DFT results

a Si vacancy with added H near the interface of SiO2 on 4H-SiC(11-20) (d = 2.3 Å into 4H-SiC from interface 1) was studied in r2SCAN (remark: one site in one model; the defect moves or rebonds away from this site; a broken-symmetry spin state; the passivant doesn't stay bonded at the defect; its rebonding leaves an atom further out short of a bond; its depth differs with its charge; not checked against measurements), where its binding energy of H relative to a free H atom (positive if bound), charge state 0 before and after binding equals 3.89 eV.